Computed values

compound & symmetry & theory & result \\
\hline
orthorhombic Y$_{3}$NiGa$_{10}$ & Pmmm, No. 47 & DFT (r2SCAN) & 4p-projected electron count per Ga site in the occupied bands 2.3; Ga 4p-band center vs. E$_{F}$ (occupied states) -3.66 eV \\
triclinic Yb$_{2}$NCl$_{3}$ & P$\bar{1}$, No. 2 & DFT (r2SCAN) & 3p-projected electron count per Cl site in the occupied bands 5.4; occupied Cl 3p band centre relative to the VBM -5.16 eV \\